## Rb2Li2ThO4 in C2/m
r2SCAN+D4 results
mean electron effective mass: 0.53 m_e

## Cu3Zn5 in Cmmm
r2SCAN+SOC results
volume: 13 Å³/atom